Computed values

## reaction Ru(CH2CHCH2)2(cod)* → Ru(CH2CHCH2)(CH2CCH2)(cod)* + H* on Ru(0001) precovered with 7.5 NH per nm², 1.59 nm² cell, cod: 1,5-cyclooctadiene
r2SCAN+rVV10//rev-vdW-DF2 results
remark: the same calculation in rev-vdW-DF2 missed its lab check on clean surfaces' barriers; the layer has a lower arrangement that the search missed; it binds differently on the clean surface
TS energy shift, covered minus clean surface, gas-referenced: 0.94 eV

## polar Pca2₁ phase of ZrO₂ with 6.25 cat.% In and compensating vacancies on 1.56% of O sites, (111) film, εxx = εyy = 0%, single SQS cell (Zr₃₀In₂O₆₃), lowest unconstrained switching pathway found, 32 f.u. switched
r²SCAN results
remark: not checked against measurements
polarization switching barrier: 28.9 meV per formula unit